Relaxed structures from a DFT study of interstitial O near the interface of SiO2 on the polar faces of Al0.25Ga0.75N

They can include metastable forms and reference structures, such as a clean host or a free molecule. Learned potentials proposed many of the starting structures, and made any amorphous part.

A periodic cell (Al20Ga59H6N75O74Si33, charge -2), relaxed in HSE06:
267
Lattice="11.4786 0 0 -0.4415 11.4701 0 0.8757 -0.6175 24.9292" pbc="T T T"
N 2.39 8.93 0.449
N 8.623 7.24 0.638
N 4.7 11.162 0.608
N 5.509 8.028 0.733
N 3.399 5.804 0.807
N 0.272 6.528 0.781
N 1.974 0.509 0.863
N 7.326 1.994 0.864
N 4.246 2.782 0.915
N 1.155 3.472 0.911
N 9.568 4.224 0.855
N 10.852 9.651 0.872
N 7.857 10.393 0.873
N 10.435 1.209 0.965
Ga 4.189 9.386 1.224
Ga 6.889 0.168 1.347
Ga 3.835 0.948 1.325
N 6.388 5.08 1.345
Ga 2.019 7.127 1.312
Ga 10.384 7.792 1.288
Ga 7.335 8.562 1.311
Al 1.147 10.152 1.295
Ga 11.301 4.784 1.442
Ga 8.186 5.501 1.376
Al 9.556 10.926 1.444
Al 0.666 1.733 1.467
Ga 9.101 2.475 1.486
Ga 6.015 3.289 1.456
Ga 2.911 4.048 1.479
Al 5.107 6.311 1.492
N 4.178 9.321 3.245
N 1.187 10.063 3.219
N 6.857 0.155 3.311
N 3.795 0.933 3.297
N 0.703 1.712 3.342
N 2.042 7.097 3.306
N 10.374 7.806 3.274
N 7.24 8.551 3.298
N 9.525 10.861 3.331
N 9.059 2.468 3.421
N 5.979 3.209 3.423
N 2.903 4.067 3.41
N 11.289 4.761 3.377
N 8.215 5.532 3.386
N 5.018 6.364 3.392
Al 6.403 5.047 3.719
Ga 2.028 0.401 3.889
Ga 0.246 6.563 3.928
Ga 8.606 7.307 3.948
Al 5.498 8.087 3.91
Al 2.465 8.837 3.907
Ga 10.867 9.577 3.884
Ga 7.734 10.335 3.921
Ga 4.651 11.102 3.919
Ga 10.404 1.181 3.957
Ga 7.28 1.934 3.993
Ga 4.218 2.721 3.972
Ga 1.13 3.494 3.987
Ga 9.503 4.273 3.998
Al 3.325 5.834 3.963
N 2.004 0.397 5.841
N 6.39 5.024 5.765
N 5.484 8.101 5.821
N 2.466 8.798 5.844
N 10.845 9.569 5.842
N 10.393 1.16 5.9
N 7.261 1.889 5.936
N 4.175 2.702 5.917
N 1.063 3.49 5.921
N 9.524 4.255 5.943
N 3.28 5.809 5.865
N 0.25 6.507 5.906
N 8.596 7.316 5.907
N 7.69 10.37 5.894
N 4.661 11.069 5.896
Al 6.828 0.14 6.494
Ga 3.764 0.895 6.49
Ga 0.685 1.672 6.502
Ga 9.047 2.443 6.483
Ga 5.968 3.262 6.466
Ga 2.844 4.008 6.483
Al 11.254 4.746 6.498
Ga 8.126 5.508 6.495
Ga 5.092 6.287 6.466
Al 1.986 7.037 6.458
Ga 10.372 7.799 6.495
Ga 7.241 8.567 6.516
Al 4.206 9.314 6.465
Ga 1.119 10.093 6.474
Ga 9.496 10.829 6.465
N 6.808 0.14 8.395
N 3.719 0.918 8.448
N 9.028 2.416 8.409
N 5.915 3.266 8.442
N 2.851 3.952 8.421
N 11.237 4.704 8.387
N 1.973 6.998 8.363
N 10.338 7.806 8.446
N 4.229 9.27 8.377
N 1.115 10.139 8.443
N 9.493 10.796 8.406
N 0.704 1.616 8.45
N 8.085 5.473 8.475
N 5.114 6.277 8.49
N 7.185 8.516 8.485
Al 4.167 2.71 8.937
Ga 2.431 8.802 8.915
Ga 10.361 1.131 8.984
Ga 7.247 1.945 9.018
Ga 9.461 4.201 9.044
Ga 3.334 5.718 9.027
Ga 0.164 6.494 8.987
Ga 7.707 10.315 9.006
Ga 4.605 11.076 9.031
Al 2.008 0.407 9.077
Ga 1.075 3.427 9.081
Al 6.369 4.985 9.128
Ga 8.565 7.264 9.106
Al 5.468 8.03 9.14
Ga 10.832 9.569 9.103
N 4.118 2.745 10.771
N 2.398 8.71 10.837
N 10.332 1.127 10.883
N 0.196 6.503 10.926
N 7.729 10.303 10.922
N 2.028 0.411 11.032
N 7.27 1.925 10.979
N 1.007 3.332 11.036
N 9.463 4.118 10.966
N 3.238 5.738 11.009
N 8.578 7.25 11.047
N 4.556 11.033 11.013
N 6.345 4.943 11.095
N 5.37 8.078 11.14
N 10.87 9.588 11.106
Al 1.924 6.978 11.168
Ga 6.82 0.117 11.511
Ga 3.842 1.024 11.538
Al 9.043 2.369 11.548
Ga 9.466 10.837 11.543
Al 0.57 1.546 11.585
Ga 5.84 3.095 11.557
Ga 2.785 3.91 11.644
Ga 11.215 4.699 11.613
Al 3.98 9.34 11.626
Ga 1.218 10.063 11.599
Ga 8.183 5.423 11.68
Ga 7.248 8.538 11.652
Ga 4.998 6.211 11.801
Ga 10.358 7.748 11.785
O 4.989 1.896 13.009
O 2.621 9.703 13.091
O 11.688 0.911 13.181
O 9.266 2.039 13.227
H 2.86 3.793 13.164
O 6.919 -0.109 13.278
H 10.501 7.866 13.316
O 11.276 5.193 13.355
O 8.619 5.307 13.417
O 7.505 8.868 13.425
O 4.942 5.92 13.614
O 9.063 10.969 13.707
Si 10.26 1.009 13.947
Si 7.475 10.353 14.009
Si 9.963 5.187 14.294
O 3.148 7.516 14.488
Si 5.076 2.111 14.638
Si 2.908 9.099 14.62
O 6.275 3.196 14.839
Si 4.051 6.215 14.924
O 4.343 9.775 14.871
O 3.6 2.558 15.131
O 10.014 3.799 15.123
O 2.92 5.076 15.201
O 5.407 0.791 15.488
O 10.554 1.323 15.496
O 9.962 6.305 15.479
O 6.855 10.375 15.512
O 1.026 3.135 15.593
O 1.743 9.321 15.713
Si 2.56 3.612 15.782
Si 5.287 10.716 15.784
O 7.585 5.364 15.913
Si 10.952 2.842 15.984
Si 6.969 3.88 16.155
O 4.894 6.448 16.314
O 10.728 9.307 16.513
Si 8.746 6.348 16.574
O 8.421 7.964 16.669
O 8.004 2.854 16.841
Si 0.779 9.093 17.025
O 5.719 4.106 17.163
Si 9.322 9.118 17.339
O 4.815 10.345 17.27
O 2.757 3.635 17.363
O 10.543 2.984 17.542
O 8.481 10.489 17.568
Si 5.425 5.629 17.668
O 0.978 7.658 17.782
O 9.086 5.8 18.023
Si 9.015 2.815 18.13
O 1.183 10.254 18.08
O 6.707 6.151 18.481
Si 2.955 4.447 18.724
O 4.168 5.498 18.672
O 4.356 0.799 18.843
O 8.957 1.336 18.766
O 9.835 8.753 18.829
Si 4.828 10.922 18.773
Si 8.369 -0.14 18.859
O 6.78 -0.087 19.022
O 1.662 5.36 19.041
Si 1.288 6.927 19.228
O 8.523 3.822 19.266
Si 7.994 5.417 19.39
O 1.838 1.003 19.466
Si 1.013 10.907 19.552
O 3.276 3.231 19.75
O 4.335 9.714 19.736
Si 3.302 1.614 19.78
O 2.556 7.716 19.86
Si 9.8 9.706 20.142
O 10.987 10.793 20.081
O 8.448 10.568 20.189
O 11.535 6.911 20.265
O 8.881 6.372 20.419
O 6.835 4.959 20.633
Si 3.143 9.028 20.603
O 1.953 10.135 20.618
Si 10.147 7.065 21.093
O 3.691 1.24 21.282
O 9.93 8.666 21.331
Ga 6.337 3.897 21.89
O 6.101 2.118 21.974
O 5.645 -0.407 22.139
O 3.568 8.593 22.113
Si 4.966 1.025 22.224
O 10.296 6.515 22.617
O 6.154 8.673 23.206
O 1.584 7.416 23.345
O 11.772 4.219 23.429
O 2.901 4.805 23.404
O 7.459 6.283 23.427
O 10.159 2.125 23.526
O 5.471 4.103 23.474
Si 2.763 8.466 23.533
O 7.824 10.85 23.55
O 1.527 0.945 23.573
O 4.824 6.611 23.565
O 2.194 9.998 23.622
Ga 6.064 10.407 23.555
O 10.361 10.429 23.644
O 4.149 0.888 23.683
Ga 1.323 5.657 23.749
O 8.856 8.212 23.741
O 9.168 4.689 23.795
Si 9.084 6.456 23.752
Ga 11.232 0.702 23.914
Si 6.283 7.275 23.879
Si 2.776 0.082 24.037
Si 10.388 3.659 23.99
Si 4.346 5.119 23.957
Si 8.93 9.779 24.005
H 8.276 1.384 24.774
H 5.106 2.242 24.83
H 2.024 2.881 24.817
H 11.653 9.095 24.78

A periodic cell (Al20Ga59H6N75O74Si33, charge +2), relaxed in HSE06:
267
Lattice="11.4786 0 0 -0.4415 11.4701 0 0.8757 -0.6175 24.9292" pbc="T T T"
N 8.504 7.164 0.491
N 2.309 8.835 0.458
N 4.633 11.061 0.602
N 9.416 4.149 0.701
N 3.303 5.708 0.74
N 0.174 6.437 0.726
N 5.429 7.927 0.706
N 6.247 4.884 0.76
N 1.894 0.397 0.866
N 10.382 1.123 0.941
N 7.235 1.897 0.883
N 1.046 3.383 0.866
N 10.769 9.555 0.856
N 7.792 10.32 0.861
N 4.143 2.683 0.962
Ga 10.302 7.703 1.234
Ga 4.103 9.295 1.223
Ga 3.754 0.838 1.321
Ga 11.167 4.689 1.348
Ga 8.039 5.398 1.252
Ga 1.932 7.028 1.277
Ga 7.231 8.504 1.304
Al 1.065 10.053 1.295
Ga 6.803 0.078 1.36
Ga 9.025 2.384 1.411
Ga 2.799 3.964 1.436
Al 5.029 6.167 1.386
Al 9.497 10.845 1.441
Al 0.606 1.641 1.458
Ga 5.918 3.162 1.506
N 10.284 7.715 3.222
N 4.117 9.224 3.231
N 1.112 9.977 3.214
N 6.784 0.082 3.317
N 3.735 0.849 3.297
N 0.638 1.635 3.328
N 11.18 4.686 3.301
N 8.046 5.443 3.252
N 5.017 6.213 3.29
N 1.982 7.01 3.269
N 7.172 8.478 3.263
N 9.455 10.787 3.321
N 8.986 2.398 3.363
N 5.92 3.199 3.422
N 2.819 3.992 3.373
Ga 1.962 0.32 3.879
Ga 10.337 1.114 3.927
Ga 4.133 2.649 3.947
Ga 1.043 3.429 3.944
Ga 9.402 4.204 3.924
Al 6.329 4.971 3.922
Al 3.273 5.746 3.912
Ga 0.177 6.479 3.873
Ga 8.523 7.216 3.892
Al 5.434 7.984 3.866
Al 2.397 8.754 3.889
Ga 10.794 9.492 3.861
Ga 7.671 10.264 3.914
Ga 4.583 11.013 3.921
Ga 7.22 1.867 3.969
N 1.946 0.337 5.832
N 6.333 4.969 5.824
N 3.241 5.755 5.821
N 5.425 8.024 5.785
N 2.412 8.738 5.823
N 10.784 9.509 5.821
N 10.328 1.107 5.872
N 7.2 1.836 5.911
N 4.123 2.646 5.892
N 1.005 3.439 5.882
N 9.449 4.21 5.883
N 0.194 6.452 5.86
N 8.532 7.242 5.857
N 7.634 10.303 5.882
N 4.606 11.006 5.891
Ga 2.793 3.956 6.447
Al 11.196 4.694 6.443
Al 1.939 6.982 6.42
Ga 9.44 10.774 6.443
Al 6.773 0.082 6.482
Ga 3.71 0.838 6.475
Ga 0.627 1.619 6.467
Ga 8.988 2.389 6.453
Ga 5.904 3.183 6.485
Ga 8.085 5.458 6.508
Ga 5.02 6.246 6.497
Ga 10.312 7.739 6.451
Ga 7.181 8.502 6.492
Al 4.153 9.252 6.452
Ga 1.066 10.03 6.453
N 11.19 4.67 8.339
N 1.935 6.965 8.338
N 6.77 0.106 8.383
N 3.679 0.886 8.432
N 0.654 1.579 8.419
N 8.981 2.38 8.378
N 5.87 3.225 8.445
N 2.815 3.92 8.39
N 10.28 7.773 8.418
N 4.188 9.231 8.371
N 1.07 10.095 8.431
N 9.446 10.765 8.393
N 8.037 5.443 8.472
N 5.067 6.247 8.498
N 7.141 8.48 8.471
Al 4.123 2.672 8.934
Ga 0.13 6.461 8.919
Ga 2.394 8.768 8.918
Al 1.968 0.374 9.046
Ga 10.318 1.099 8.971
Ga 7.21 1.908 9.022
Ga 1.043 3.389 9.019
Ga 9.421 4.16 9.002
Ga 3.287 5.683 9.022
Ga 7.665 10.282 9.003
Ga 4.567 11.044 9.023
Al 6.317 4.948 9.136
Ga 8.516 7.231 9.089
Ga 10.788 9.538 9.069
Al 5.426 8.005 9.155
N 4.077 2.732 10.776
N 10.301 1.116 10.874
N 9.433 4.107 10.91
N 0.151 6.503 10.861
N 2.366 8.699 10.86
N 7.701 10.291 10.92
N 1.999 0.4 10.998
N 7.248 1.919 10.978
N 0.983 3.321 10.974
N 3.201 5.726 11.01
N 4.537 11.032 11.004
N 6.301 4.928 11.103
N 8.527 7.236 11.054
N 10.832 9.582 11.11
Al 1.884 6.966 11.164
N 5.349 8.077 11.153
Ga 6.791 0.111 11.513
Ga 3.811 1.004 11.531
Al 0.552 1.546 11.548
Al 9.018 2.373 11.545
Ga 11.186 4.675 11.51
Ga 5.809 3.077 11.583
Ga 2.75 3.902 11.618
Ga 1.199 10.071 11.568
Ga 9.425 10.842 11.569
Ga 8.139 5.383 11.662
Ga 10.324 7.733 11.67
Ga 7.211 8.55 11.693
Al 3.958 9.349 11.656
Ga 4.964 6.219 11.816
O 4.988 1.947 13.029
O 2.757 9.779 13.105
O 11.728 0.974 13.167
O 9.332 2.165 13.232
H 2.742 3.791 13.161
O 11.333 5.158 13.242
O 6.944 -0.066 13.282
H 10.427 7.826 13.251
O 8.651 5.155 13.372
O 7.565 8.936 13.449
O 4.91 6.025 13.639
O 9.102 11.065 13.679
Si 10.312 1.111 13.937
Si 7.525 10.433 14.026
Si 10.039 5.207 14.185
Si 5.119 2.245 14.646
O 3.178 7.67 14.586
O 6.257 3.427 14.724
Si 3.063 9.271 14.667
O 4.501 9.928 14.934
Si 4.053 6.347 14.967
O 10.008 6.577 15.092
O 3.653 2.679 15.178
O 10.177 4.04 15.276
O 2.948 5.19 15.287
O 5.545 0.974 15.542
O 10.61 1.464 15.474
O 6.985 10.53 15.556
O 1.113 3.215 15.821
O 7.644 5.67 15.808
O 2.002 9.63 15.819
Si 5.421 10.895 15.842
Si 2.65 3.719 15.905
Si 7.009 4.152 15.981
Si 11.015 2.933 16.067
Si 8.872 6.703 16.235
O 4.931 6.635 16.338
O 8.683 8.315 16.49
O 11.026 9.632 16.507
O 8.05 3.098 16.608
O 5.832 4.33 17.082
Si 1.042 9.463 17.122
Si 9.601 9.426 17.254
O 5.006 10.533 17.367
O 2.97 3.765 17.476
O 8.876 10.86 17.457
O 10.465 2.958 17.604
Si 5.494 5.807 17.65
O 9.364 6.154 17.675
O 1.122 8.03 17.899
Si 8.876 2.957 17.996
O 1.441 10.641 18.187
O 6.834 6.316 18.446
O 8.456 1.566 18.696
O 4.319 5.665 18.745
Si 8.685 -0.009 18.829
Si 3.021 4.697 18.777
O 9.993 9 18.771
O 4.341 1.301 18.944
O 1.72 5.634 18.894
Si 8.329 5.768 18.865
Si 5.349 10.53 18.927
O 8.421 4.151 18.999
O 6.91 10.618 19.16
Si 1.303 7.148 19.264
O 5.348 0.597 19.538
O 4.721 9.292 19.746
Si 1.878 -0.41 19.761
O 2.058 1.195 20.012
O 3.128 3.621 19.98
O 9.623 -0.333 20.101
O 2.507 7.844 20.078
Si 3.413 2.069 20.201
O 8.833 6.454 20.225
O 11.476 6.988 20.223
Si 10.134 9.846 20.156
O 11.592 10.458 20.424
O 2.654 10.432 20.601
Si 3.419 9.011 20.7
Si 10.069 7.139 21.008
O 9.798 8.721 21.245
O 4.315 1.944 21.505
O 5.8 -0.247 22.089
O 3.678 8.61 22.245
O 10.044 6.47 22.511
Si 5.243 1.171 22.578
O 5.362 4.196 23.243
O 6.144 8.641 23.193
O 6.439 1.95 23.345
O 11.473 4.309 23.298
O 1.574 7.308 23.266
O 10.227 1.923 23.396
O 8.792 4.109 23.411
O 2.769 4.688 23.368
O 7.39 6.248 23.412
O 1.559 0.863 23.516
Ga 6.03 10.383 23.538
O 8.218 -0.569 23.581
O 4.681 6.609 23.572
O 8.727 8.318 23.609
Si 2.726 8.366 23.557
O 2.057 9.863 23.633
O 10.348 10.333 23.64
O 4.134 0.668 23.721
Ga 7.029 3.723 23.727
Ga 1.214 5.569 23.694
Si 8.949 6.73 23.677
Si 10.223 3.465 23.81
Ga 11.29 0.58 23.88
Si 4.216 5.073 23.869
Si 6.153 7.235 23.859
Si 2.737 -0.065 24.036
Si 8.873 9.846 24.016
H 8.08 1.247 24.788
H 1.951 2.75 24.771
H 11.59 9.037 24.765
H 5.107 2.101 24.877

A periodic cell (Al20Ga59H6N75O74Si33, charge +1, net moment 1 μB), relaxed in HSE06:
267
Lattice="11.4786 0 0 -0.4415 11.4701 0 0.8757 -0.6175 24.9292" pbc="T T T"
N 8.498 7.177 0.483
N 2.298 8.834 0.453
N 4.62 11.066 0.59
N 9.407 4.155 0.693
N 3.296 5.711 0.737
N 0.165 6.439 0.725
N 5.425 7.931 0.699
N 6.242 4.888 0.751
N 10.762 9.565 0.848
N 7.782 10.319 0.847
N 1.891 0.411 0.858
N 10.373 1.131 0.937
N 7.228 1.9 0.873
N 1.038 3.389 0.86
N 4.138 2.687 0.956
Ga 8.032 5.406 1.249
Ga 10.298 7.712 1.233
Ga 4.095 9.3 1.216
Ga 3.748 0.844 1.323
Ga 11.158 4.692 1.349
Ga 1.924 7.028 1.278
Ga 7.223 8.509 1.307
Al 1.058 10.064 1.287
Ga 6.792 0.081 1.351
Ga 9.015 2.391 1.411
Ga 2.792 3.966 1.433
Al 5.023 6.169 1.38
Al 9.488 10.852 1.434
Al 0.598 1.648 1.456
Ga 5.912 3.166 1.502
N 8.042 5.448 3.243
N 10.281 7.719 3.216
N 4.112 9.226 3.222
N 1.109 9.982 3.205
N 6.78 0.085 3.304
N 3.732 0.852 3.293
N 0.634 1.639 3.322
N 11.176 4.687 3.296
N 5.013 6.216 3.282
N 1.978 7.012 3.265
N 7.168 8.482 3.258
N 9.45 10.791 3.31
N 8.98 2.403 3.355
N 5.916 3.202 3.415
N 2.815 3.994 3.368
Ga 1.957 0.325 3.876
Ga 10.331 1.12 3.922
Ga 4.13 2.652 3.945
Ga 1.038 3.431 3.944
Ga 9.397 4.207 3.923
Al 6.327 4.973 3.916
Al 3.269 5.747 3.908
Ga 0.171 6.48 3.873
Ga 8.52 7.219 3.889
Al 5.43 7.986 3.858
Al 2.392 8.757 3.882
Ga 10.788 9.498 3.857
Ga 7.667 10.272 3.91
Ga 4.581 11.017 3.915
Ga 7.216 1.869 3.965
N 1.947 0.336 5.825
N 6.333 4.968 5.815
N 3.243 5.753 5.814
N 8.533 7.242 5.848
N 5.426 8.024 5.774
N 2.414 8.737 5.815
N 10.784 9.508 5.812
N 10.329 1.107 5.863
N 7.201 1.836 5.904
N 4.124 2.644 5.886
N 1.006 3.438 5.879
N 9.45 4.21 5.875
N 0.195 6.449 5.855
N 7.635 10.306 5.874
N 4.608 11.006 5.885
Ga 8.991 2.39 6.448
Ga 2.793 3.953 6.445
Al 11.194 4.692 6.442
Al 1.939 6.979 6.415
Ga 10.313 7.739 6.45
Al 4.155 9.251 6.439
Ga 1.065 10.028 6.446
Ga 9.443 10.777 6.44
Al 6.776 0.084 6.475
Ga 3.709 0.837 6.471
Ga 0.626 1.617 6.463
Ga 5.905 3.182 6.479
Ga 8.086 5.459 6.503
Ga 5.022 6.246 6.487
Ga 7.184 8.504 6.483
N 11.196 4.661 8.334
N 1.945 6.957 8.329
N 6.774 0.104 8.377
N 3.683 0.878 8.431
N 0.662 1.571 8.414
N 8.991 2.375 8.375
N 5.876 3.219 8.441
N 2.827 3.912 8.386
N 10.288 7.762 8.41
N 4.196 9.226 8.358
N 1.076 10.087 8.421
N 9.457 10.762 8.387
N 8.041 5.435 8.464
N 5.075 6.243 8.489
N 7.149 8.476 8.456
Al 4.129 2.667 8.935
Ga 0.134 6.455 8.916
Ga 2.401 8.762 8.896
Al 1.968 0.363 9.035
Ga 10.326 1.097 8.965
Ga 7.219 1.906 9.012
Ga 1.052 3.384 9.014
Ga 9.424 4.159 8.99
Ga 3.297 5.674 9.012
Ga 7.672 10.277 8.981
Ga 4.573 11.037 9.007
Al 6.323 4.942 9.122
Ga 8.52 7.228 9.081
Al 5.439 8.002 9.137
Ga 10.791 9.527 9.061
N 4.098 2.711 10.78
N 2.385 8.688 10.836
N 10.32 1.114 10.88
N 9.444 4.107 10.908
N 0.184 6.474 10.86
N 7.714 10.284 10.902
N 2.001 0.378 10.995
N 7.269 1.91 10.975
N 1.014 3.309 10.966
N 3.226 5.716 11.002
N 8.535 7.215 11.039
N 4.547 11.017 10.999
N 6.309 4.915 11.095
Al 1.909 6.953 11.13
N 5.369 8.075 11.146
N 10.843 9.56 11.107
Ga 6.806 0.101 11.488
Ga 3.811 0.983 11.491
Al 0.574 1.545 11.544
Al 9.039 2.372 11.531
Ga 11.216 4.661 11.463
Ga 9.447 10.831 11.518
Ga 5.824 3.06 11.579
Ga 2.769 3.889 11.64
Ga 8.147 5.381 11.616
Al 3.968 9.331 11.64
Ga 1.204 10.039 11.55
Ga 10.342 7.715 11.709
Ga 7.242 8.54 11.664
Ga 4.98 6.214 11.794
O 5.057 1.954 13.054
O 2.729 9.721 13.099
O 11.761 1.035 13.189
O 9.369 2.236 13.237
H 2.81 3.796 13.169
O 11.314 5.102 13.238
O 6.962 -0.107 13.257
O 8.608 5.163 13.378
O 7.695 8.927 13.417
O 4.953 6.084 13.632
O 9.129 11.116 13.695
Si 10.336 1.158 13.934
Si 7.577 10.426 13.989
Si 10.005 5.094 14.118
H 10.049 7.413 14.502
Si 5.172 2.195 14.673
O 3.172 7.654 14.672
Si 3.025 9.255 14.672
O 6.324 3.364 14.826
O 4.465 9.926 14.903
Si 4.104 6.351 14.971
O 9.968 6.616 15.063
O 3.707 2.635 15.207
O 3.03 5.168 15.282
O 10.19 4.145 15.377
O 10.609 1.543 15.479
O 7.014 10.46 15.508
O 5.593 0.911 15.563
O 1.155 3.256 15.793
O 7.702 5.606 15.844
O 1.903 9.617 15.783
Si 5.454 10.817 15.821
Si 2.716 3.704 15.902
Si 11.07 2.985 16.09
Si 7.053 4.078 16.084
O 5.017 6.612 16.331
Si 8.805 6.696 16.329
O 8.662 8.302 16.507
O 10.922 9.701 16.579
O 8.121 3.072 16.742
Si 0.981 9.499 17.129
O 5.89 4.317 17.174
Si 9.506 9.452 17.346
O 5.108 10.332 17.316
O 3.03 3.761 17.468
O 10.577 3.038 17.639
O 8.632 10.786 17.625
Si 5.53 5.812 17.675
O 9.421 6.166 17.706
O 1.056 8.057 17.898
Si 9.01 2.987 18.104
O 1.429 10.661 18.168
O 6.896 6.333 18.445
O 4.338 5.698 18.742
O 4.466 1.624 18.828
Si 3.045 4.708 18.76
O 1.721 5.623 18.751
O 9.934 8.975 18.827
O 8.739 1.617 18.878
Si 8.383 5.804 18.928
Si 5.087 10.627 18.896
Si 8.503 0.038 18.985
O 8.532 4.2 19.082
O 6.956 -0.248 19.248
O 4.338 0.241 19.217
Si 1.304 7.109 19.215
Si 1.828 -0.334 19.74
O 4.595 9.351 19.762
O 2.141 1.231 20.021
O 3.143 3.684 19.996
O 2.536 7.723 20.039
Si 3.506 2.117 20.118
O 11.501 6.879 20.193
Si 10.066 9.883 20.187
O 11.35 10.834 20.214
O 8.853 6.566 20.251
O 8.81 10.877 20.265
Si 3.311 8.97 20.705
O 2.302 10.225 20.701
Si 10.153 7.147 21.038
O 10.063 8.739 21.304
O 4.397 1.971 21.443
O 5.756 -0.251 22.084
O 3.639 8.568 22.238
O 10.063 6.46 22.524
Si 5.243 1.188 22.559
O 5.353 4.186 23.247
O 6.135 8.645 23.186
O 6.453 1.94 23.341
O 11.47 4.306 23.293
O 1.53 7.324 23.281
O 10.214 1.929 23.385
O 8.784 4.113 23.399
O 2.762 4.708 23.361
O 7.394 6.262 23.401
O 1.543 0.87 23.511
Ga 6.012 10.391 23.522
O 8.201 -0.567 23.573
O 4.687 6.604 23.567
O 8.736 8.331 23.563
Si 2.7 8.368 23.563
O 2.064 9.877 23.641
O 10.333 10.35 23.636
O 4.11 0.719 23.697
Ga 7.022 3.71 23.728
Ga 1.202 5.573 23.701
Si 8.95 6.743 23.673
Si 10.214 3.47 23.806
Ga 11.279 0.593 23.885
Si 4.213 5.074 23.866
Si 6.151 7.241 23.854
Si 2.733 -0.043 24.027
Si 8.862 9.854 24.007
H 8.068 1.253 24.779
H 1.943 2.756 24.766
H 11.582 9.042 24.757
H 5.096 2.101 24.871
